{"compound": "alpha-MgSO4", "method": "r2SCAN meta-GGA", "mean static relative permittivity εs": 6.5, "mean polar optical phonon energy [meV]": 73, "mean phonon energy [meV]": 65, "observed": "MgSO4 (phase not stated): static permittivity 8.2 (298 K)"}
{"compound": "scheelite-type BaWO4", "method": "r2SCAN meta-GGA", "mean static relative permittivity εs": 8.6, "mean polar optical phonon energy [meV]": 39, "mean phonon energy [meV]": 42, "observed": "static permittivity 8.2 (ceramic, microwave frequency, sintered)"}